Simulation summary

Task: estimate the RPBE ΔSCF on r²SCAN+rVV10 geometries result for a surface Al atom (bonded to 9 Al, and to Co of the adsorbate; 0.2 Å above the adsorbate-free surface's top heavy atom; one of 3 alike) beside intact adsorbed CoCp(CO)2 on bare Al(111) surface (surface coverage 0.91 nm⁻²) (remark: its lab check passed, but had no case like this; partly dissociated, with a bond stretched by over 18%).
Answer: Al 2p3/2 core-level binding energy relative to E$_{F}$ (calibrated against one experimental peak) 72.65 eV and E$_{B}$(Al 2p3/2) − E$_{B}$(substrate Al 2p3/2) 0.01 eV

Q: What does r²SCAN ΔSCF on r²SCAN+rVV10 geometries give for a surface Al atom (bonded to 3 O, and to Cl of the adsorbate; 0.5 Å above the adsorbate-free surface's top heavy atom; one of 2 alike) beside reacted SiCl2 (split into Si (on O) and 2 × Cl (on Al)) on bare α-Al2O3(0001) (coverage 0.73 per nm²) (remark: its lab check passed, but had no case like this; its calibration, in a metal, may not carry over; other products may be lower)?
A: The E$_{B}$(Al 2p3/2) (adsorbate-free surface E$_{vac}$ = 0, calibrated to one experimental line) is 78.36 eV.

Q: What does PBEsol ΔSCF on r²SCAN+rVV10 geometries give for an Al atom (in C2H6Al; bonded to 2 C, and to 2 O and 2 Mg of the surface) of the adsorbed product of the step AlMe3 → AlMe2* + Me* on bare MgO(100) (coverage 0.71 per nm²) (remark: its lab check passed, but had no case like this; its calibration, in a metal, may not carry over; the product may have lower forms)?
A: The E$_{B}$(Al 2p3/2) (adsorbate-free surface E$_{vac}$ = 0, calibrated to one experimental line) is 77.34 eV.

Q: What does PBEsol ΔSCF on r²SCAN+rVV10 geometries give for an Al atom (bonded to 3 C, and to O of the surface) of intact adsorbed AlEt3 on clean m-ZrO$_{2}$($\bar{1}$11) (surface coverage 0.75 nm⁻²) (remark: its lab check passed, but had no case like this; its calibration, in a metal, may not carry over)?
A: The E$_{B}$(Al 2p3/2) (adsorbate-free surface E$_{vac}$ = 0, calibrated to one experimental line) is 77.12 eV.

Q: What does HSE06 ΔSCF on r²SCAN+rVV10 geometries give for an Al atom (in CH3Al; bonded to C, and to 3 O of the surface) of the adsorbed product of the step AlMe2* → AlMe* + Me* (earlier: AlMe3 monomer dissociates at its bond to Me) on bare (10$\bar{1}$0) facet of hexagonal wurtzite ZnO (surface coverage 0.75 nm⁻²) (remark: its lab check passed, but had no case like this; its calibration, in a metal, may not carry over; the product may have lower forms)?
A: The E$_{B}$(Al 2p3/2) (adsorbate-free surface E$_{vac}$ = 0, calibrated to one experimental line) is 78.30 eV.

Q: What does r²SCAN ΔSCF on r²SCAN+rVV10 geometries give for an Al atom (bonded to C and 2 Cl, and to 2 Mo of the surface) of intact adsorbed AlMeCl2 on bare Mo(110) surface (surface coverage 0.89 nm⁻²) (remark: its lab check passed, but had no case like this; its calibration, in a metal, may not carry over; at best metastable, as a reacted form is lower)?
A: The Al 2p3/2 core-level binding energy relative to E$_{F}$ (calibrated against one experimental peak) is 73.21 eV.

Task: estimate the r²SCAN ΔSCF on r²SCAN+rVV10 geometries result for an Al atom (in C6H18AlN3; bonded to 3 N, and to Ge of the surface) of reacted Al(NMe2)3 (inserted into a surface Ge-Si bond) on Si$_{0.5}$Ge$_{0.5}$(100)-(2×1) with the dangling bond of every dimer atom saturated by one H (surface coverage 0.82 nm⁻²) (remark: its lab check passed, but had no case like this; one random arrangement of the alloy; its calibration, in a metal, may not carry over; other products may be lower).
Answer: E$_{B}$(Al 2p3/2) (adsorbate-free surface E$_{vac}$ = 0, calibrated to one experimental line) 77.67 eV

Q: What does PBEsol ΔSCF on r²SCAN+rVV10 geometries give for a surface Al atom (bonded to 6 Ni and 2 Al, and to Cl of the adsorbate; 0.1 Å above the adsorbate-free surface's top heavy atom; one of 4 alike) beside intact adsorbed NbCl5 on clean (110) surface of NiAl (surface coverage 1.08 nm⁻²) (remark: its lab check passed, but had no case like this; its calibration, in a metal, may not carry over)?
A: The Al 2p3/2 core-level binding energy relative to E$_{F}$ (calibrated against one experimental peak) is 72.85 eV.

Q: What does r²SCAN ΔSCF on r²SCAN+rVV10 geometries give for an Al atom (in C2H6AlO; bonded to O and C, and to 2 O of the surface) of the adsorbed product of the step O-AlEt2* + H2O → O-AlEt(OH)* + C2H6 (earlier: AlEt3 monomer binds at O-H and loses Et as C2H6) on amorphous InGaZnO$_{4}$ with a surface OH density of 6.9 nm⁻² (surface coverage 0.86 nm⁻²) (remark: its lab check passed, but had no case like this; one small patch, and a learned potential made the glass; the surface is metastable, as it has a lower form; its calibration, in a metal, may not carry over; the product may have lower forms)?
A: The E$_{B}$(Al 2p3/2) (adsorbate-free surface E$_{vac}$ = 0, calibrated to one experimental line) is 77.81 eV.

Q: What does PBEsol ΔSCF on r²SCAN+rVV10 geometries give for an Al atom (in C4H10AlO; bonded to O and C, and to Ge of the surface) of the adsorbed product of the step Ge-H* + AlMe2(OiPr) → Ge-AlMe(OiPr)* + CH4 on Ge(100)-(2×1) with the dangling bond of every dimer atom saturated by one H (surface coverage 0.78 nm⁻²) (remark: its lab check passed, but had no case like this; its calibration, in a metal, may not carry over; the product may have lower forms)?
A: The E$_{B}$(Al 2p3/2) (adsorbate-free surface E$_{vac}$ = 0, calibrated to one experimental line) is 78.04 eV.

Q: What does PBEsol ΔSCF on r²SCAN+rVV10 geometries give for a surface Al atom (bonded to 3 N, and to F of the adsorbate; 1.8 Å below the adsorbate-free surface's top heavy atom) beside reacted WF6 (split into F5H2NW (with NH2 from the slab, on N) and F (on Al)) on AlN(10$\bar{1}$0) with one NH$_{2}$ adsorbed at each top-layer Al site and one H at each top-layer N site (surface coverage 1.08 nm⁻²) (remark: its lab check passed, but had no case like this; its calibration, in a metal, may not carry over; other products may be lower)?
A: The E$_{B}$(Al 2p3/2) (adsorbate-free surface E$_{vac}$ = 0, calibrated to one experimental line) is 77.52 eV.

Task: estimate the HSE06 ΔSCF on r²SCAN+rVV10 geometries result for an Al atom (bonded to 3 N, and to O of the surface) of intact adsorbed Al(NEt2)3 on hydroxylated α-cristobalite SiO$_{2}$(101) (single silanols, 4.9 OH/nm²) (surface coverage 0.61 nm⁻²) (remark: its lab check passed, but had no case like this; its calibration, in a metal, may not carry over; at best metastable, as a reacted form is lower).
Answer: E$_{B}$(Al 2p3/2) (adsorbate-free surface E$_{vac}$ = 0, calibrated to one experimental line) 79.03 eV

Q: What does RPBE ΔSCF on r²SCAN+rVV10 geometries give for a surface Al atom (bonded to 6 Ru and 3 Al, and to C and 2 Co of the adsorbate; level with the adsorbate-free surface's top heavy atom) beside intact adsorbed dicobalt hexacarbonyl tert-butylacetylene on clean (110) surface of RuAl (surface coverage 1.00 nm⁻²) (remark: its lab check passed, but had no case like this; partly dissociated, with a bond stretched by over 18%; its calibration, in a metal, may not carry over; at best metastable, as a reacted form is lower)?
A: The Al 2p3/2 core-level binding energy relative to E$_{F}$ (calibrated against one experimental peak) is 72.18 eV.

Task: estimate the PBEsol ΔSCF on r²SCAN+rVV10 geometries result for an Al atom (in C2H5Al; bonded to 2 C, and to 3 Ta of the surface) of reacted AlMe2Cl (split into C2H5Al (on Ta), H (on Ta) and Cl (on Ta)) on bare Ta(110) (coverage 0.81 per nm²) (remark: its lab check passed, but had no case like this; its calibration, in a metal, may not carry over; other products may be lower).
Answer: Al 2p3/2 core-level binding energy relative to E$_{F}$ (calibrated against one experimental peak) 72.53 eV

Q: What does r²SCAN ΔSCF on r²SCAN+rVV10 geometries give for an Al atom (in AlCl; bonded to Cl, and to 3 O of the surface) of the adsorbed product of the step O-H* + O-AlMeCl* → (O)2AlCl* + CH4 (earlier: AlMe2Cl monomer binds at O-H and loses Me as CH4) on hydroxyl-terminated hexagonal La$_{2}$O$_{3}$(0001) with a surface OH density of 10.0 nm⁻² (surface coverage 0.83 nm⁻²) (remark: its lab check passed, but had no case like this; one of several forms of this termination; the surface is metastable, as it has a lower form; its calibration, in a metal, may not carry over; the product may have lower forms; a little less sure, as it converged slowly)?
A: The E$_{B}$(Al 2p3/2) (adsorbate-free surface E$_{vac}$ = 0, calibrated to one experimental line) is 76.70 eV.

Q: What does HSE06 ΔSCF on r²SCAN+rVV10 geometries give for an Al atom (in C2H5Al; bonded to C, and to 3 O of the surface) of the adsorbed product of the step O-H* + O-AlEt2* → (O)2AlEt* + C2H6 (earlier: AlEt3 monomer binds at O-H and loses Et as C2H6) on amorphous Ta$_{2}$O$_{5}$ with a surface OH density of 4.7 nm⁻² (surface coverage 0.79 nm⁻²) (remark: its lab check passed, but had no case like this; one small patch, and a learned potential made the glass; the surface is metastable, as it has a lower form; its calibration, in a metal, may not carry over; the product may have lower forms)?
A: The E$_{B}$(Al 2p3/2) (adsorbate-free surface E$_{vac}$ = 0, calibrated to one experimental line) is 78.39 eV.

Task: estimate the RPBE ΔSCF on r²SCAN+rVV10 geometries result for an Al atom (bonded to 9 Cu of the surface) of the adsorbed product of the step AlMe* → Al* + Me* (earlier: AlMe3 monomer dissociates at its bond to Me, then the fragment gives Me to the face) on bare Cu(111) surface (surface coverage 1.14 nm⁻²) (remark: its lab check passed, but had no case like this; its calibration, in a metal, may not carry over; the product may have lower forms).
Answer: Al 2p3/2 core-level binding energy relative to E$_{F}$ (calibrated against one experimental peak) 72.45 eV